When reidite (zirconium(IV) silicate) is calculated with r²SCAN, the B_0 is 246 GPa. In experiments on ZrSiO4 (zircon, I41/amd), the bulk modulus is 234 GPa (single crystal, 298 K, assumed K' of 4; data considered anomalous, high-pressure X-ray diffraction).
When RhSnS (space group Pbca, #61) is calculated with r²SCAN, the B_0 is 126 GPa.
When PbZr2O2 (space group I4/mmm, #139) is calculated with r2SCAN+rVV10, the B_0 is 138 GPa.
When Ni3IrSi2 (space group Pmc21, #26) is calculated with r²SCAN, the B_0 is 239 GPa.
We ran r²SCAN on Hf2CoCuSn2 (space group P3m1, #156) and found that its B_0 is 127 GPa.
We ran r²SCAN on Dy2CuAl3 (space group R-3m, #166) and found that its B_0 is 88 GPa.
When NbGaSi (space group Fdd2, #43) is calculated with r²SCAN, the B_0 is 159 GPa.
When Pr2CuGa3 (space group P3m1, #156) is calculated with PBEsol, the B_0 is 76 GPa.